Computed values

Within r²SCAN+rVV10, tetragonal CoIrMo2 in #123 is found to have a computed E_gap of 0.00 eV.

A sheet of SnAt2 was studied in sX-LDA, where its computed E_gap equals 2.06 eV.

Within LDA (VWN), monoclinic NiCoSi2 in #11 (1/1 SL) is found to have a computed E_gap of 0.00 eV.

Within BEEF-vdW, orthorhombic Al2Pd4CaSr in #25 (1/1 SL) is found to have a computed E_gap of 0.00 eV.

A 2D slab of NbS2H (two monolayers in the same orientation, sulfur above hydrogen) was studied in rev-vdW-DF2, where its computed E_gap equals 1.84 eV.

Ti2Fe2Ir2AlGa in P-4m2 (2 + 2 superlattice) was studied in HSE06, where its computed E_gap equals 1.51 eV.

Within LDA, GeZrO3 in R3m is found to have a computed E_gap of 3.42 eV.

Within r²SCAN+rVV10, tetragonal Nb2NaKO6 in #99 (1/1 SL) is found to have a computed E_gap of 1.95 eV.

Within revPBE0, ZrSnGe2O8 in Cmmm (1 + 1 superlattice) is found to have a computed E_gap of 4.55 eV.

Within HSE06, rhombohedral AlScCu2O4 in #166 (2/2 SL) is found to have a computed E_gap of 3.38 eV.

tetragonal SrBaOTe in #129 (1/1 SL) was studied in PBEsol, where its computed E_gap equals 1.51 eV.

monoclinic Ag2Tl2SeS in #11 (2/2 SL) was studied in M06-2X, where its computed E_gap equals 3.54 eV.

HfZrNb4N2 in P21/m (2 + 2 superlattice) was studied in r²SCAN+SOC, where its computed E_gap equals 0.00 eV.

Within HISS, monoclinic Pd6SeS in #12 (2/2 SL) is found to have a computed E_gap of 0.00 eV.

Within PBEsol, tetragonal Zn2Ru4VNb in #123 (1/1 SL) is found to have a computed E_gap of 0.00 eV.

tetragonal FeWTa2 in #123 was studied in HSE12s, where its computed E_gap equals 0.00 eV.